TiCl2, Sc substituting for Ti in a sheet, 1 in 12 / PBEsol+DMFT / max. long-lived d moment (PM state) 0.254 μB / max. d-shell μ_inst 1.571 μB
U3BaK4O12 in Im-3m, uranium-site plutonium, 1-in-6 replacement / DFT (PBEsol) (remark: doubtful) / largest local magnetic moment (spin contribution) 1.786 μB